{"compound": "CrMn2C", "space_group": "No. 63", "system": "(110) face, 7.6 Å slab", "method": "DFT (PBEsol)", "remark": "doubtful", "work function [eV]": 4.3}
{"compound": "Ta2Nb5Co6", "space_group": "No. 166", "system": "(10-11) face, 8.4 Å slab", "method": "DFT (PBEsol)", "work function [eV]": 4.3}
{"compound": "BaPd2Au", "space_group": "R-3m", "system": "(11-20) surface, 9.2 Å film", "method": "DFT (PBEsol)", "work function [eV]": 3.7}
{"compound": "Ba2LaAu", "space_group": "P4mm", "system": "(110) surface, 13.8 Å film", "method": "DFT (PBEsol)", "work function [eV]": 2.4}